{"formula": "vitreous As2Se3", "case": "reaction Se-Se + H2O → Se-OH + H-Se of one molecule with one Se-Se bond, at one 2.46 Å bond picked for a low transition state, with the attacked Se bonded to 1 As and 1 Se, and the leaving Se to 1 As and 1 Se at an angle of 80° to the bond, before the molecule comes", "xc": "r2SCAN+rVV10", "remark": "a learned potential made the glass", "atoms-in-molecules (AIM) charge on the Se undergoing attack [e]": -0.12, "net Bader charge on the departing Se [e]": -0.25}